DFT results

compound & method & remark & result \\
\hline
a-ZrO$_2$-HfO$_2$-Nb$_2$O$_5$ (32.6 mol% HfO$_2$ and 5.3 mol% Nb$_2$O$_5$, balance ZrO$_2$) & r2SCAN with HSE06's shift & a learned potential made the glass & calculated optical band gap (Tauc) 4.487 eV; n (λ = 633 nm) 2.190 \\
a-In$_{13}$Sb$_{55}$Se$_{32}$ & r2SCAN with HSE06's shift & a learned potential made the glass; this method failed a lab check: Tauc gap, between like materials & calculated optical band gap (Tauc) 0.242 eV \\
a-Ge$_{44}$Se$_{35}$Te$_{21}$ & r2SCAN with HSE06's shift & a learned potential made the glass; this method failed a lab check: Tauc gap, between like materials & calculated optical band gap (Tauc) 0.687 eV \\
a-As$_{20}$Ge$_{22}$Se$_{29}$Te$_{29}$ & r2SCAN with HSE06's shift & a learned potential made the glass; this method failed a lab check: Tauc gap, between like materials & calculated optical band gap (Tauc) 0.908 eV \\
a-Si$_{34}$Te$_{66}$ & r2SCAN with HSE06's shift & a learned potential made the glass; this method failed a lab check: Tauc gap, between like materials & calculated optical band gap (Tauc) 1.229 eV \\
amorphous Al$_2$O$_3$/Ga$_2$O$_3$-doped SnO$_2$ (11.1 mol% Al$_2$O$_3$ and 5.8 mol% Ga$_2$O$_3$) & r2SCAN with HSE06's shift & a learned potential made the glass & calculated optical band gap (Tauc) 2.658 eV; n (λ = 633 nm) 1.997 \\
a-Ta$_2$O$_5$-ZrO$_2$ (47.3 mol% ZrO$_2$, balance Ta$_2$O$_5$) & r2SCAN with HSE06's shift & a learned potential made the glass & calculated optical band gap (Tauc) 4.843 eV; n (λ = 633 nm) 2.128 \\
a-Ge$_{49}$S$_{12}$Se$_{39}$ & r2SCAN with HSE06's shift & a learned potential made the glass; this method failed a lab check: Tauc gap, between like materials & calculated optical band gap (Tauc) 0.924 eV \\
amorphous ZnO/Nb$_2$O$_5$-doped TiO$_2$ (11 mol% ZnO and 10.5 mol% Nb$_2$O$_5$) & r2SCAN with HSE06's shift & a learned potential made the glass & calculated optical band gap (Tauc) 4.079 eV; n (λ = 633 nm) 2.344 \\
a-Ta$_2$O$_5$-ZnO (48.1 mol% Ta$_2$O$_5$, balance ZnO) & r2SCAN with HSE06's shift & a learned potential made the glass & calculated optical band gap (Tauc) 4.724 eV; n (λ = 633 nm) 2.059 \\
a-Si$_{0.61}$Al$_{0.39}$O$_x$N$_y$ (N/(N+O) = 0.47) & r2SCAN with HSE06's shift & a learned potential made the glass & calculated optical band gap (Tauc) 5.260 eV; n (λ = 633 nm) 1.794 \\
a-Al$_2$O$_3$-ZrO$_2$-MgO (26 mol% ZrO$_2$ and 21.4 mol% MgO, balance Al$_2$O$_3$) & r2SCAN with HSE06's shift & a learned potential made the glass & calculated optical band gap (Tauc) 5.715 eV; n (λ = 633 nm) 1.780 \\